Simulation summary

Formula & Method & Remark & Result \\
\hline
a-Si$_{0.79}$Ba$_{0.21}$O$_{0.49}$N$_{0.87}$ & r2SCAN+rVV10 & a learned potential made the glass & density 3.530 g/cm³; Young's modulus 107 GPa; mean coordination of the cations 4.74; mean bond length 2.119 Å; formation energy -1.80 eV/atom \\
amorphous Hf71Al29 oxynitride with 33% N & DFT-r2SCAN & a learned potential made the glass & static dielectric constant 24.3 \\